Relaxed structures from a DFT study of Li on Zn's site at the S core of the 30° Shockley partial in ZnS (F-43m)

They can include metastable forms and reference structures, such as a clean host or a free molecule. Learned potentials proposed many of the starting structures, and made any amorphous part.

The defect in the dipole's cell (LiS288Zn287, charge +1), relaxed in r2SCAN:
576
Lattice="20.4859 -18.6917 0.9476 19.2474 18.6917 -1.1336 0 0 15.2456" pbc="T T T"
Zn 12.664 9.674 -0.473
Zn 25.899 9.761 -0.528
S 12.691 12.037 -0.465
S 25.899 12.077 -0.492
S 21.552 5.836 -0.366
Zn 17.097 6.575 -0.368
Zn 23.729 6.638 -0.425
S 17.097 8.918 -0.402
S 23.713 8.959 -0.445
Zn 19.293 9.703 -0.396
S 19.31 12.04 -0.379
Zn 14.908 12.794 -0.393
Zn 21.507 12.836 -0.406
Zn 21.614 3.51 -0.279
S 21.541 15.168 -0.342
Zn 17.178 15.932 -0.304
S 24.026 -0.399 -0.067
Zn 19.631 0.395 -0.075
Zn 26.155 0.443 -0.102
S 17.469 -0.406 -0.044
Zn 13.209 0.383 -0.049
S 22.011 -3.5 0.102
Zn 17.599 -2.73 0.113
Zn 24.204 -2.738 0.117
S 15.43 -3.541 0.208
S 28.751 -3.44 0.218
Zn 15.465 -5.862 0.268
Zn 28.738 -5.828 0.303
Zn 11.072 -2.889 0.33
S 13.287 -6.685 0.405
Zn 30.992 -2.779 0.537
Zn 8.855 -5.855 0.551
S 8.857 -3.533 0.613
S 35.443 -3.548 0.624
Zn 4.49 -2.715 0.744
Zn 8.924 0.406 0.736
S 31.182 -0.399 0.806
S 37.776 -0.416 0.756
Zn 35.607 0.379 0.802
S 4.545 -0.384 0.864
Zn 2.385 0.417 0.914
S 35.744 2.709 0.984
S 9.341 2.667 1.111
Zn 4.804 3.534 1.077
Zn 31.469 3.603 1.113
S 31.445 5.899 1.185
Zn 7.114 6.606 1.212
Zn 29.257 0.63 1.315
S 29.254 2.875 1.348
Zn 11.638 3.363 1.429
S 11.555 5.743 1.387
Zn 27.018 6.69 1.354
S 13.771 8.896 1.444
S 27.012 8.996 1.367
Zn 24.805 12.863 1.426
S 18.241 5.821 1.546
S 24.851 5.861 1.478
Zn 13.76 6.534 1.474
Zn 20.428 6.608 1.538
S 20.412 8.939 1.508
Zn 15.976 9.674 1.498
Zn 22.602 9.735 1.467
S 16.006 12.023 1.513
S 22.611 12.062 1.49
Zn 18.212 12.81 1.531
S 16.145 2.702 1.627
S 22.735 2.721 1.638
Zn 18.321 3.489 1.642
Zn 24.884 3.546 1.557
S 18.262 15.151 1.595
Zn 20.47 15.956 1.577
S 20.732 -0.398 1.85
S 27.327 -0.38 1.831
Zn 16.329 0.382 1.836
Zn 22.896 0.399 1.823
S 14.167 -0.436 1.9
S 23.065 -15.944 2.015
S 18.695 -3.507 2.034
S 25.359 -3.483 2.04
Zn 20.879 -2.728 1.998
Zn 18.704 -15.177 2.055
S 18.762 -12.846 2.128
S 25.366 -12.82 2.098
Zn 20.97 -12.054 2.093
S 20.987 -9.718 2.12
Zn 23.194 -8.942 2.116
S 23.187 -6.598 2.091
Zn 18.754 -5.836 2.105
Zn 25.392 -5.839 2.123
Zn 14.295 -2.752 2.093
Zn 27.568 -2.751 2.087
Zn 14.411 -12.042 2.223
S 27.617 -9.727 2.175
Zn 16.59 -8.944 2.18
S 16.562 -6.621 2.181
S 29.848 -6.604 2.227
S 14.393 -9.731 2.281
Zn 29.835 -8.976 2.272
Zn 12.162 -5.874 2.292
S 12.131 -3.567 2.263
Zn 9.969 -8.936 2.392
S 9.957 -6.626 2.44
Zn 32.075 -5.888 2.383
S 32.113 -3.522 2.446
Zn 34.354 -2.776 2.532
Zn 7.787 -2.698 2.546
S 5.587 -3.506 2.622
S 7.837 -0.379 2.642
S 34.486 -0.426 2.696
Zn 5.688 0.422 2.744
Zn 32.356 0.426 2.735
Zn 38.878 0.389 2.675
S 1.319 -0.396 2.822
Zn 34.696 3.523 2.9
S 5.932 2.75 2.962
S 32.482 2.737 3.002
Zn 8.202 3.454 3.015
S 8.218 5.812 3.117
Zn 30.348 6.686 3.104
S 28.142 5.933 3.249
S 10.453 8.915 3.24
Zn 28.117 3.645 3.265
Zn 10.451 6.544 3.27
Zn 12.667 9.67 3.342
Zn 25.898 9.763 3.283
S 12.691 12.032 3.346
S 25.896 12.077 3.32
S 12.776 2.674 3.419
S 14.907 5.804 3.403
S 21.551 5.834 3.448
Zn 17.106 6.579 3.443
Zn 23.728 6.638 3.387
S 17.098 8.92 3.409
S 23.712 8.959 3.367
Zn 19.297 9.706 3.414
S 19.317 12.044 3.432
Zn 14.909 12.792 3.419
Zn 21.517 12.841 3.404
S 26.007 2.751 3.467
Zn 14.969 3.464 3.495
Zn 21.614 3.507 3.539
S 21.565 15.174 3.467
Zn 17.18 15.93 3.508
S 10.947 -0.53 3.623
S 19.443 2.712 3.565
S 24.026 -0.398 3.741
Zn 19.594 0.386 3.736
Zn 26.154 0.445 3.708
S 17.419 -0.401 3.772
Zn 13.004 0.364 3.799
Zn 21.986 -15.165 3.927
S 22.01 -3.5 3.913
Zn 17.56 -2.725 3.927
Zn 24.203 -2.736 3.928
S 19.776 -15.968 3.954
S 22.059 -12.83 3.995
Zn 17.683 -12.056 4.042
Zn 24.273 -12.049 4.003
S 24.301 -9.705 4.025
Zn 19.886 -8.944 4.028
S 19.867 -6.612 4.009
S 26.525 -6.586 4.038
Zn 22.063 -5.838 3.991
S 15.378 -3.509 4.023
S 28.752 -3.44 4.029
S 15.478 -12.848 4.116
S 17.686 -9.729 4.078
Zn 26.516 -8.945 4.07
Zn 15.442 -5.831 4.083
Zn 28.738 -5.828 4.115
Zn 13.282 -8.927 4.186
S 13.248 -6.61 4.214
Zn 11.023 -2.713 4.197
S 11.079 -9.699 4.287
Zn 30.992 -2.779 4.348
Zn 8.848 -5.842 4.359
S 8.842 -3.535 4.424
S 35.444 -3.55 4.435
Zn 4.522 -2.709 4.546
S 31.18 -0.399 4.617
S 37.776 -0.419 4.571
Zn 9.101 0.385 4.577
Zn 35.608 0.378 4.613
S 4.624 -0.375 4.664
Zn 2.446 0.41 4.723
S 35.745 2.707 4.793
Zn 4.832 3.524 4.871
Zn 31.469 3.608 4.923
S 9.315 2.705 4.95
S 31.445 5.905 4.994
Zn 7.117 6.609 5.014
Zn 29.256 0.632 5.127
S 29.255 2.878 5.157
S 11.555 5.771 5.208
Zn 27.018 6.694 5.166
S 27.013 9 5.179
Zn 24.811 12.87 5.238
Zn 11.571 3.403 5.255
S 24.852 5.862 5.29
Zn 13.766 6.543 5.3
S 13.774 8.902 5.259
S 20.411 8.938 5.319
Zn 15.981 9.677 5.312
Zn 22.602 9.737 5.278
S 16.01 12.026 5.325
S 22.615 12.066 5.302
Zn 18.217 12.812 5.341
S 16.11 2.704 5.43
Zn 24.885 3.547 5.369
S 18.235 5.818 5.36
Zn 20.424 6.606 5.35
S 18.271 15.152 5.405
Zn 20.482 15.957 5.383
S 22.736 2.719 5.452
Zn 18.298 3.485 5.453
S 20.727 -0.401 5.648
S 27.327 -0.379 5.64
Zn 22.891 0.396 5.628
S 14.102 -0.4 5.747
Zn 16.279 0.381 5.665
S 23.09 -15.947 5.818
S 18.683 -3.508 5.834
S 25.36 -3.484 5.849
Zn 20.87 -2.731 5.804
Zn 18.705 -15.178 5.866
S 18.764 -12.848 5.937
S 25.374 -12.826 5.903
Zn 20.97 -12.054 5.904
S 20.989 -9.719 5.93
Zn 23.194 -8.941 5.928
S 23.189 -6.599 5.9
Zn 18.748 -5.836 5.911
Zn 25.392 -5.838 5.933
Zn 14.25 -2.716 5.924
Zn 27.568 -2.748 5.897
Zn 14.408 -12.027 6.027
S 27.619 -9.725 5.98
Zn 16.588 -8.939 5.986
S 16.555 -6.616 5.979
S 29.85 -6.611 6.036
S 14.385 -9.712 6.076
Zn 29.84 -8.985 6.081
Zn 12.134 -5.806 6.125
S 12.071 -3.49 6.135
Zn 9.968 -8.924 6.204
Zn 32.076 -5.89 6.195
S 9.948 -6.614 6.254
S 32.113 -3.524 6.256
Zn 34.354 -2.778 6.343
S 5.601 -3.497 6.439
Zn 7.809 -2.704 6.357
S 7.947 -0.376 6.471
S 34.484 -0.427 6.506
Zn 32.356 0.427 6.545
Zn 38.896 0.387 6.479
S 1.342 -0.396 6.619
Zn 5.77 0.418 6.559
Zn 34.696 3.522 6.706
S 32.482 2.738 6.81
S 5.933 2.75 6.774
Zn 8.181 3.499 6.84
S 8.212 5.846 6.93
Zn 30.349 6.686 6.914
Zn 28.118 3.645 7.076
S 28.142 5.932 7.059
Zn 10.45 6.55 7.109
S 10.453 8.922 7.054
Zn 25.897 9.764 7.094
S 25.896 12.079 7.135
S 12.731 2.663 7.204
S 14.897 5.792 7.221
Zn 23.726 6.638 7.198
S 17.095 8.915 7.221
S 23.711 8.959 7.179
Zn 12.668 9.673 7.16
Zn 19.293 9.704 7.226
S 12.692 12.034 7.158
S 19.317 12.042 7.243
Zn 14.91 12.792 7.231
Zn 21.516 12.841 7.215
S 26.009 2.75 7.278
Zn 14.935 3.445 7.312
Zn 21.608 3.506 7.347
S 21.549 5.833 7.258
Zn 17.095 6.571 7.259
S 21.567 15.175 7.279
Zn 17.182 15.931 7.315
S 19.437 2.711 7.369
S 24.027 -0.4 7.546
Zn 19.601 0.386 7.537
Zn 26.154 0.445 7.516
S 17.432 -0.405 7.566
Zn 12.948 0.356 7.646
Zn 21.994 -15.169 7.726
S 22.01 -3.502 7.716
Zn 17.555 -2.729 7.731
Zn 24.203 -2.738 7.736
S 19.782 -15.97 7.76
S 22.063 -12.832 7.802
Zn 17.684 -12.059 7.849
Zn 24.278 -12.051 7.809
S 24.302 -9.706 7.834
Zn 19.887 -8.947 7.836
S 19.867 -6.614 7.813
S 26.525 -6.586 7.847
Zn 22.064 -5.84 7.8
S 15.374 -3.517 7.821
S 28.751 -3.44 7.838
S 15.478 -12.849 7.915
S 17.687 -9.732 7.879
Zn 26.517 -8.946 7.879
Zn 15.441 -5.836 7.886
Zn 28.738 -5.827 7.922
Zn 13.28 -8.925 7.988
S 13.245 -6.609 8.015
S 11.078 -9.699 8.096
Zn 11.021 -2.707 8.104
Zn 8.849 -5.844 8.177
S 35.446 -3.549 8.245
Zn 30.992 -2.779 8.159
S 8.844 -3.535 8.253
Zn 4.524 -2.707 8.358
S 31.181 -0.399 8.427
S 37.779 -0.417 8.372
Zn 9.028 0.428 8.418
Zn 35.61 0.379 8.42
S 4.646 -0.373 8.462
Zn 2.461 0.407 8.524
S 11.07 -0.5 8.579
S 35.747 2.709 8.6
Zn 4.813 3.526 8.673
Zn 31.469 3.602 8.733
S 9.27 2.736 8.762
S 31.445 5.898 8.802
Zn 7.113 6.619 8.838
Zn 29.255 0.629 8.934
S 29.254 2.874 8.968
S 11.546 5.747 9.027
Zn 27.018 6.689 8.976
S 27.011 8.995 8.989
Zn 11.559 3.353 9.096
S 24.851 5.861 9.1
Zn 13.749 6.531 9.121
S 13.77 8.894 9.072
S 20.408 8.936 9.13
Zn 15.975 9.671 9.125
Zn 22.599 9.734 9.089
S 16.007 12.022 9.136
S 22.609 12.063 9.115
Zn 24.803 12.865 9.05
S 16.112 2.696 9.234
Zn 24.885 3.546 9.178
S 18.233 5.817 9.171
Zn 20.421 6.604 9.161
Zn 18.213 12.809 9.152
S 18.265 15.151 9.214
Zn 20.474 15.957 9.19
S 22.737 2.72 9.259
Zn 18.292 3.484 9.26
S 20.741 -0.401 9.449
Zn 22.901 0.397 9.435
S 27.326 -0.381 9.45
Zn 16.344 0.377 9.479
S 23.077 -15.95 9.626
S 18.696 -3.514 9.631
Zn 20.879 -2.731 9.609
S 14.205 -0.439 9.575
Zn 18.709 -15.179 9.673
S 18.764 -12.848 9.746
S 25.371 -12.825 9.712
Zn 20.972 -12.056 9.712
S 20.989 -9.72 9.74
Zn 23.196 -8.944 9.739
S 23.188 -6.6 9.711
Zn 18.754 -5.842 9.716
Zn 25.393 -5.841 9.745
S 25.359 -3.485 9.66
Zn 27.568 -2.751 9.708
Zn 14.411 -12.045 9.83
S 27.616 -9.715 9.793
Zn 16.592 -8.952 9.79
S 16.564 -6.631 9.775
S 29.848 -6.599 9.844
Zn 14.289 -2.741 9.75
S 14.393 -9.734 9.867
Zn 29.836 -8.971 9.892
Zn 9.968 -8.937 10.017
Zn 12.157 -5.863 9.957
Zn 32.076 -5.886 10.006
S 12.119 -3.556 10.011
S 9.953 -6.627 10.068
S 32.114 -3.52 10.067
Zn 34.355 -2.775 10.153
Zn 7.791 -2.711 10.173
S 5.588 -3.503 10.259
S 7.893 -0.387 10.334
S 34.486 -0.425 10.315
Zn 38.888 0.389 10.283
S 1.333 -0.395 10.414
Zn 5.722 0.42 10.397
Zn 32.355 0.425 10.354
Zn 34.697 3.519 10.516
S 5.883 2.749 10.581
S 32.482 2.735 10.621
Zn 8.129 3.496 10.664
S 8.207 5.849 10.744
Zn 30.346 6.67 10.725
Zn 28.117 3.638 10.887
S 28.138 5.925 10.87
Zn 10.457 6.561 10.932
S 10.448 8.939 10.857
Zn 25.895 9.756 10.904
S 25.891 12.071 10.946
S 12.711 2.619 11.026
S 14.891 5.776 11.032
Zn 23.727 6.636 11.008
S 17.093 8.908 11.032
S 23.709 8.957 10.989
Zn 12.664 9.676 10.971
Zn 19.289 9.699 11.037
S 12.692 12.039 10.968
Zn 14.909 12.794 11.041
Zn 21.507 12.836 11.026
S 26.006 2.748 11.089
Zn 14.886 3.421 11.103
S 21.551 5.835 11.068
Zn 17.083 6.562 11.069
S 19.31 12.037 11.055
S 21.546 15.17 11.09
Zn 17.179 15.933 11.126
S 19.445 2.714 11.175
Zn 21.614 3.51 11.156
Zn 19.648 0.393 11.35
Zn 26.155 0.442 11.329
S 17.494 -0.414 11.375
S 24.027 -0.399 11.36
Zn 21.993 -15.168 11.539
S 22.011 -3.501 11.528
Zn 17.599 -2.736 11.539
Zn 24.204 -2.738 11.548
Zn 13.124 0.411 11.469
S 19.779 -15.968 11.573
S 22.061 -12.831 11.614
Zn 24.279 -12.054 11.622
S 24.303 -9.708 11.647
Zn 19.886 -8.947 11.647
S 19.866 -6.614 11.625
Zn 22.064 -5.839 11.611
S 15.435 -3.559 11.62
S 15.478 -12.852 11.727
Zn 17.684 -12.06 11.66
S 17.685 -9.733 11.693
Zn 26.519 -8.947 11.697
S 26.524 -6.586 11.662
Zn 15.468 -5.875 11.695
Zn 28.739 -5.828 11.736
S 28.751 -3.439 11.651
Zn 13.296 -8.995 11.791
S 13.288 -6.691 11.81
S 11.078 -9.717 11.907
Zn 8.846 -5.869 11.986
Zn 11.041 -2.876 11.962
Zn 30.992 -2.779 11.971
S 8.83 -3.551 12.072
S 35.444 -3.547 12.056
Zn 4.497 -2.711 12.17
S 31.181 -0.399 12.24
S 37.777 -0.416 12.18
Zn 35.608 0.38 12.23
S 4.582 -0.378 12.276
Zn 2.411 0.413 12.333
Zn 8.815 0.446 12.303
S 35.744 2.71 12.414
S 9.193 2.687 12.536
Zn 4.811 3.527 12.501
Zn 31.468 3.598 12.545
S 31.445 5.893 12.616
S 10.957 -0.57 12.7
Zn 7.118 6.608 12.651
Zn 29.255 0.626 12.751
S 29.253 2.872 12.781
S 11.547 5.794 12.82
Zn 27.016 6.683 12.788
S 27.007 8.988 12.8
Li 11.516 3.373 12.929
S 24.849 5.859 12.912
Zn 13.722 6.541 12.915
S 13.78 8.91 12.88
S 20.406 8.935 12.942
Zn 15.979 9.679 12.933
Zn 22.596 9.728 12.901
S 16.008 12.028 12.947
S 22.6 12.055 12.926
Zn 24.793 12.847 12.862
S 16.12 2.7 13.035
Zn 24.886 3.544 12.99
S 18.236 5.819 12.979
Zn 20.423 6.604 12.972
Zn 18.213 12.812 12.964
S 18.259 15.152 13.027
Zn 20.465 15.959 13.005
S 22.737 2.72 13.071
Zn 18.299 3.488 13.062
S 14.279 -0.47 13.317
S 20.747 -0.399 13.278
S 27.323 -0.382 13.264
Zn 16.409 0.396 13.262
Zn 22.907 0.398 13.254
S 23.068 -15.947 13.446
Zn 20.888 -2.729 13.427
Zn 18.705 -15.177 13.485
S 25.37 -12.825 13.53
Zn 20.97 -12.054 13.524
Zn 23.194 -8.943 13.55
S 23.186 -6.598 13.524
Zn 18.759 -5.842 13.534
S 18.706 -3.514 13.457
S 25.357 -3.484 13.473
Zn 14.355 -2.786 13.528
Zn 27.567 -2.751 13.52
S 18.762 -12.846 13.56
Zn 14.413 -12.056 13.649
S 20.986 -9.718 13.553
S 27.619 -9.723 13.611
Zn 16.593 -8.957 13.609
S 16.571 -6.636 13.603
Zn 25.392 -5.84 13.557
S 14.395 -9.746 13.696
Zn 29.841 -8.979 13.705
S 29.848 -6.603 13.659
Zn 12.186 -5.999 13.737
S 12.226 -3.704 13.744
Zn 9.964 -8.957 13.828
Zn 32.075 -5.886 13.817
S 9.954 -6.646 13.876
S 32.114 -3.52 13.879
Zn 34.355 -2.776 13.965
Zn 7.744 -2.745 13.991
S 5.553 -3.522 14.067
S 34.488 -0.425 14.128
Zn 38.873 0.39 14.098
S 1.315 -0.394 14.235
S 7.73 -0.421 14.156
Zn 5.602 0.443 14.218
Zn 32.358 0.425 14.168
Zn 34.697 3.52 14.333
S 32.482 2.736 14.436
S 5.889 2.754 14.419
Zn 8.164 3.472 14.437
Zn 30.347 6.671 14.538
S 8.212 5.823 14.565
Zn 28.117 3.638 14.699
S 28.139 5.926 14.683
Zn 10.46 6.555 14.683
S 10.448 8.933 14.683
S 11.05 -0.59 14.832
S 14.906 5.796 14.831
S 12.837 2.611 14.878
S 26.006 2.748 14.902
Zn 14.975 3.449 14.943
S 19.443 2.716 14.986
S 19.773 -15.967 15.386
Zn 21.984 -15.164 15.356
S 22.058 -12.829 15.427
Zn 24.275 -12.051 15.434
S 19.866 -6.612 15.445
Zn 22.064 -5.839 15.425
S 15.477 -12.851 15.549
Zn 17.683 -12.059 15.476
S 17.684 -9.732 15.513
S 24.301 -9.706 15.459
Zn 19.885 -8.946 15.462
Zn 26.518 -8.947 15.507
S 26.524 -6.586 15.474
Zn 13.297 -8.991 15.621
S 11.079 -9.716 15.721
